PdSrLiH3 in P6_3/mmc, No. 194 was studied in HSE, where its calculated least direct gap equals 2.49 eV.
Within r2SCAN+U, BaLaCoMnO6 in P-1 is found to have a calculated least direct gap of 1.54 eV.
Within HSE, Cu2Ba3S2F4 in Fmmm, No. 69 is found to have a calculated least direct gap of 3.03 eV.
Within HSE, Th(AsO4)Cl in C2/c is found to have a calculated least direct gap of 6.56 eV.
Within HSE, Fe3CoO6 in Cm, No. 8 is found to have a calculated least direct gap of 2.65 eV and a density of 4.92 g/cm³.
Within HSE, cryolite-type ScNa3F6 is found to have a calculated least direct gap of 9.32 eV.
Within HSE, CuSbSe2 in P-3m1, No. 164 is found to have a calculated least direct gap of 0.57 eV.
Experimentally, AlP (cubic, F-43m) has a density of 2.4 g/cm³ (300 K). Experimentally, AlP (phase not stated) has a smallest direct gap of 3.62 eV (77 K). Within HSE, AlP in Cmc2_1, No. 36 is found to have a calculated least direct gap of 2.77 eV, a density of 2.28 g/cm³ and an energy above competing phases of 53 meV/atom.
FeLiF4 in I4_1md, No. 109 was studied in PBE0, where its calculated least direct gap equals 6.00 eV and its density equals 3.53 g/cm³.
Within r²SCAN, MnCsI3 in P6_3/mmc, No. 194 is found to have a calculated least direct gap of 2.84 eV.
AuK6O2I in Fm-3m, No. 225 was studied in HSE, where its calculated least direct gap equals 2.47 eV.
TlLiCl4 in C2/m, No. 12 was studied in HSE, where its calculated least direct gap equals 3.30 eV.